DFT results

DFT-r2SCAN predicts that trigonal titanium tantalum indium carbide (TiTaInC) (P-3m1, no. 164) has an avg. Bader charge (Ti) of 1.48 e, an avg. Bader charge (Ta) of 1.24 e, an avg. Bader charge (In) of -0.63 e and an avg. Bader charge (C) of -2.08 e.

r²SCAN+U predicts that triclinic cobalt vanadium oxide (CoV5O12) (P1, no. 1) has an avg. Bader charge (Co) of 1.51 e, an avg. Bader charge (V) of 2.21 e and an avg. Bader charge (O) of -1.05 e.

r²SCAN+rVV10 gives triclinic NH4(C2HO4)(C2H2O4)·2H2O (P-1, no. 2) an avg. Bader charge (C) of 1.75 e, an avg. Bader charge (H) of 0.60 e, an avg. Bader charge (O) of -1.25 e and an avg. Bader charge (N) of -1.18 e.

r²SCAN+rVV10 gives monoclinic mercury platinum chloride (HgPtCl6) (C2/c, no. 15) an avg. Bader charge (Hg) of 0.95 e, an avg. Bader charge (Pt) of 1.08 e and an avg. Bader charge (Cl) of -0.34 e.

DFT-r2SCAN predicts that Sc2Se (C2/m) has an avg. Bader charge (Sc) of 0.83 e and an avg. Bader charge (Se) of -1.65 e.

DFT-r2SCAN gives Hf2ZrN2 (R-3m) an avg. Bader charge (Hf) of 0.96 e, an avg. Bader charge (Zr) of 1.99 e and an avg. Bader charge (N) of -1.95 e.

DFT-r2SCAN predicts that hexagonal intermetallic CoIn6Sn2 (P-62m, no. 189) has an avg. Bader charge (Co) of -0.56 e, an avg. Bader charge (In) of 0.20 e and an avg. Bader charge (Sn) of -0.31 e.

r²SCAN+U predicts that cubic barium lanthanum manganese oxide (BaLa7Mn8O24) (Pm-3m, no. 221) has an avg. Bader charge (Ba) of 1.56 e, an avg. Bader charge (La) of 2.18 e, an avg. Bader charge (Mn) of 1.83 e and an avg. Bader charge (O) of -1.31 e.

DFT-r2SCAN predicts that tetragonal intermetallic CuAgAu2 (P4/mmm, no. 123) has an avg. Bader charge (Cu) of 0.38 e, an avg. Bader charge (Ag) of 0.21 e and an avg. Bader charge (Au) of -0.29 e.

DFT-r2SCAN predicts that rhombohedral lanthanum nickel aluminum silicide (La2NiAl6Si4) (R-3m, no. 166) has an avg. Bader charge (La) of 1.44 e, an avg. Bader charge (Ni) of -3.50 e, an avg. Bader charge (Al) of 1.72 e and an avg. Bader charge (Si) of -2.42 e.

DFT-r2SCAN predicts that orthorhombic rubidium magnesium phosphide (Rb2Mg5P4) (Cmcm, no. 63) has an avg. Bader charge (Rb) of 0.75 e, an avg. Bader charge (Mg) of 1.60 e and an avg. Bader charge (P) of -2.37 e.

DFT-r2SCAN gives orthorhombic Ca6Ge5N2 (Pmmn, no. 59) an avg. Bader charge (Ca) of 1.39 e, an avg. Bader charge (Ge) of -0.93 e and an avg. Bader charge (N) of -1.86 e.

DFT-r2SCAN gives rhombohedral intermetallic Y3Ir8Cu (R3m, no. 160) an avg. Bader charge (Y) of 1.78 e, an avg. Bader charge (Ir) of -0.70 e and an avg. Bader charge (Cu) of 0.28 e.

DFT-r2SCAN predicts that orthorhombic intermetallic CaPdGa4 (Pmma, no. 51) has an avg. Bader charge (Ca) of 1.36 e, an avg. Bader charge (Pd) of -1.02 e and an avg. Bader charge (Ga) of -0.08 e.

DFT-r2SCAN predicts that hexagonal intermetallic CoPt3 (P-6m2, no. 187) has an avg. Bader charge (Co) of 0.57 e and an avg. Bader charge (Pt) of -0.19 e.

r²SCAN+rVV10 gives MnTiS4 (P2/m) an avg. Bader charge (Mn) of 1.32 e, an avg. Bader charge (Ti) of 1.86 e and an avg. Bader charge (S) of -0.80 e.

DFT-r2SCAN gives La5AlSn2 (I4/mcm) an avg. Bader charge (La) of 1.02 e, an avg. Bader charge (Al) of -1.87 e and an avg. Bader charge (Sn) of -1.62 e.

r²SCAN+U predicts that Co3(C2O4)(SeO3)2 (C2/m) has an avg. Bader charge (Co) of 1.48 e, an avg. Bader charge (C) of 1.73 e, an avg. Bader charge (Se) of 2.05 e and an avg. Bader charge (O) of -1.20 e.

r²SCAN+U+rVV10 predicts that monoclinic copper manganese iodide (CuMn3I8) (C2/m, no. 12) has an avg. Bader charge (Cu) of 0.61 e, an avg. Bader charge (Mn) of 1.21 e and an avg. Bader charge (I) of -0.53 e.

DFT-r2SCAN gives orthorhombic intermetallic Sr2Ag3Ga5 (Ibam, no. 72) an avg. Bader charge (Sr) of 1.40 e, an avg. Bader charge (Ag) of -0.65 e and an avg. Bader charge (Ga) of -0.17 e.

DFT-r2SCAN predicts that tetragonal yttrium silver fluoride (YAgF4) (I41md, no. 109) has an avg. Bader charge (Ag) of 0.79 e, an avg. Bader charge (Y) of 2.40 e and an avg. Bader charge (F) of -0.80 e.

r²SCAN+rVV10 predicts that CsH (Pm-3m) has an avg. Bader charge (Cs) of 0.75 e and an avg. Bader charge (H) of -0.75 e.

r²SCAN+U gives rhombohedral chromium tin oxide (CrSnO2) (R-3m, no. 166) an avg. Bader charge (Cr) of 1.85 e, an avg. Bader charge (Sn) of 0.69 e and an avg. Bader charge (O) of -1.27 e.

DFT-r2SCAN gives YNi3Al2 (P6/mmm) an avg. Bader charge (Y) of 1.69 e, an avg. Bader charge (Ni) of -1.59 e and an avg. Bader charge (Al) of 1.54 e.

r²SCAN+rVV10 gives monoclinic francium rhodium oxide (Fr4RhO4) (C2/m, no. 12) an avg. Bader charge (Fr) of 0.82 e, an avg. Bader charge (Rh) of 1.26 e and an avg. Bader charge (O) of -1.13 e.

DFT-r2SCAN predicts that MgPt3Zn2 (Cmmm) has an avg. Bader charge (Mg) of 1.63 e, an avg. Bader charge (Pt) of -0.96 e and an avg. Bader charge (Zn) of 0.63 e.

DFT-r2SCAN gives L12 MnNi3 (Pm-3m) an avg. Bader charge (Mn) of 0.68 e and an avg. Bader charge (Ni) of -0.23 e.

r²SCAN+rVV10 predicts that triclinic C11H19ClN2Pd (P-1, no. 2) has an avg. Bader charge (N) of -1.17 e, an avg. Bader charge (H) of 0.05 e, an avg. Bader charge (Pd) of 0.57 e, an avg. Bader charge (C) of 0.12 e and an avg. Bader charge (Cl) of -0.62 e.

r²SCAN+rVV10 predicts that triclinic C4H10BClN2O (P-1, no. 2) has an avg. Bader charge (C) of 0.35 e, an avg. Bader charge (H) of -0.01 e, an avg. Bader charge (B) of 1.98 e, an avg. Bader charge (O) of -0.73 e, an avg. Bader charge (N) of -1.11 e and an avg. Bader charge (Cl) of -0.31 e.

r²SCAN+rVV10 gives triclinic C28H32N16 (P-1, no. 2) an avg. Bader charge (C) of 0.20 e, an avg. Bader charge (H) of 0.04 e and an avg. Bader charge (N) of -0.43 e.

DFT-r2SCAN gives triclinic barium phosphide (BaP8) (P-1, no. 2) an avg. Bader charge (Ba) of 1.44 e and an avg. Bader charge (P) of -0.18 e.

DFT-r2SCAN predicts that tetragonal zinc aluminum sulfide (Zn5Al2S8) (I-4m2, no. 119) has an avg. Bader charge (Zn) of 0.95 e, an avg. Bader charge (Al) of 2.33 e and an avg. Bader charge (S) of -1.18 e.